Computed values

1. La4GaSeS2 in P2/m: r2SCAN+rVV10 reflectance (450 nm) 26 %, reflectance (550 nm) 30 %, reflectance (633 nm) 41 %, reflectance (650 nm) 44 %
2. monoclinic ZnTi8C4 in C2/m, #12: r2SCAN meta-GGA reflectance (450 nm) 40 %, reflectance (550 nm) 43 %, reflectance (633 nm) 45 %, reflectance (650 nm) 45 %
3. monoclinic Ga2Eu3P4 in C2/c, #15: r2SCAN meta-GGA reflectance (450 nm) 36 %, reflectance (550 nm) 33 %, reflectance (633 nm) 30 %, reflectance (650 nm) 29 %
4. monoclinic AlAu11Ca in C2/m, #12: r2SCAN meta-GGA reflectance (450 nm) 52 %, reflectance (550 nm) 67 %, reflectance (633 nm) 73 %, reflectance (650 nm) 73 %
5. hexagonal Cu15Ni in P-6m2, #187: r2SCAN meta-GGA reflectance (450 nm) 61 %, reflectance (550 nm) 66 %, reflectance (633 nm) 69 %, reflectance (650 nm) 69 %
6. monoclinic SnAg in P21/m, #11: r2SCAN meta-GGA reflectance (450 nm) 70 %, reflectance (550 nm) 71 %, reflectance (633 nm) 72 %, reflectance (650 nm) 72 %
7. cubic Zn2PtPd in Fm-3m, #225: r2SCAN meta-GGA reflectance (450 nm) 51 %, reflectance (550 nm) 51 %, reflectance (633 nm) 58 %, reflectance (650 nm) 59 %
8. tetragonal Au2LaSr in P4/mmm, #123: r2SCAN meta-GGA reflectance (450 nm) 24 %, reflectance (550 nm) 63 %, reflectance (633 nm) 63 %, reflectance (650 nm) 61 %
9. ZnSiP in C2/m: r2SCAN meta-GGA reflectance (450 nm) 41 %, reflectance (550 nm) 36 %, reflectance (633 nm) 35 %, reflectance (650 nm) 35 %
10. orthorhombic GaCdRb2Sb2 in Ibam, #72: r2SCAN+rVV10 reflectance (450 nm) 44 %, reflectance (550 nm) 41 %, reflectance (633 nm) 43 %, reflectance (650 nm) 42 %
11. tetragonal RhNb3Ta4 in P4/mmm, #123: r2SCAN meta-GGA reflectance (450 nm) 50 %, reflectance (550 nm) 60 %, reflectance (633 nm) 67 %, reflectance (650 nm) 68 %
12. Hg in Im-3m: r2SCAN meta-GGA reflectance (450 nm) 62 %, reflectance (550 nm) 57 %, reflectance (633 nm) 54 %, reflectance (650 nm) 54 %
13. tetragonal CuRuSrGe2 in I-4m2, #119: r2SCAN meta-GGA reflectance (450 nm) 41 %, reflectance (550 nm) 46 %, reflectance (633 nm) 48 %, reflectance (650 nm) 48 %
14. Hf3Mo3As2P in P-62m: r2SCAN meta-GGA reflectance (450 nm) 51 %, reflectance (550 nm) 50 %, reflectance (633 nm) 50 %, reflectance (650 nm) 50 %
15. CaMg11Rh in C2/m: r2SCAN meta-GGA reflectance (450 nm) 73 %, reflectance (550 nm) 72 %, reflectance (633 nm) 74 %, reflectance (650 nm) 74 %
16. PdAu3 in I4/mmm: r2SCAN meta-GGA reflectance (450 nm) 53 %, reflectance (550 nm) 55 %, reflectance (633 nm) 58 %, reflectance (650 nm) 59 %
17. orthorhombic InCu5Pd6 in Cmmm, #65: r2SCAN meta-GGA reflectance (450 nm) 55 %, reflectance (550 nm) 61 %, reflectance (633 nm) 65 %, reflectance (650 nm) 65 %
18. trigonal Sc3P2Se in P-3m1, #164: r2SCAN meta-GGA reflectance (450 nm) 34 %, reflectance (550 nm) 31 %, reflectance (633 nm) 31 %, reflectance (650 nm) 30 %
19. monoclinic ScY2CaSe4 in P2/m, #10: r2SCAN meta-GGA reflectance (450 nm) 7 %, reflectance (550 nm) 22 %, reflectance (633 nm) 58 %, reflectance (650 nm) 62 %
20. trigonal GeSiTe3 in P-31m, #162: r2SCAN+rVV10 reflectance (450 nm) 45 %, reflectance (550 nm) 38 %, reflectance (633 nm) 36 %, reflectance (650 nm) 35 %
21. cubic Mg4CaSr in F-43m, #216: r2SCAN meta-GGA reflectance (450 nm) 50 %, reflectance (550 nm) 79 %, reflectance (633 nm) 84 %, reflectance (650 nm) 84 %
22. rhombohedral Ga4Pd2NiCa in R-3m, #166: r2SCAN meta-GGA reflectance (450 nm) 46 %, reflectance (550 nm) 52 %, reflectance (633 nm) 53 %, reflectance (650 nm) 55 %
23. orthorhombic Ni2Fe3 in Immm, #71: r2SCAN meta-GGA reflectance (450 nm) 58 %, reflectance (550 nm) 58 %, reflectance (633 nm) 58 %, reflectance (650 nm) 58 %
24. rhombohedral Sn2Au4MgBa in R-3m, #166: r2SCAN meta-GGA reflectance (450 nm) 60 %, reflectance (550 nm) 59 %, reflectance (633 nm) 65 %, reflectance (650 nm) 66 %